PBEsol on r²SCAN geometries predicts that the model's 2 Ta atoms bonded to five N and one Ta in the electrode in a stack of metal-insulator-metal stack (amorphous Al2O3, TaN(001) electrodes) (remark: atoms' shifts narrowly missed their lab check; one small model of the interface; the stack has a lower, rebuilt form) has an avg. Ta 4f ΔBE (initial state, vs. electrode-interior avg.) of -0.51 eV, a minimum initial-state Ta 4f core-level shift relative to the mean line inside the electrode of -0.79 eV and a max. initial-state Ta 4f BE shift vs. the mean BE inside the electrode of -0.22 eV.